First-principles data

With DFT-LDA, we obtain for NbW2S5Te (Cm) (remark: doubtful: it includes the strain energy of another functional's geometry) a formation energy of -0.91 eV per atom.

Calculations on SnPtGe (F-43m) with HSE06 hybrid DFT (remark: doubtful: it includes the strain energy of another functional's geometry) yield a formation energy of -0.41 eV per atom.